[r²SCAN] FePtCu2(110) surface (#99), 5.7 Å thick film: magnetic moment = 0.87 μB/atom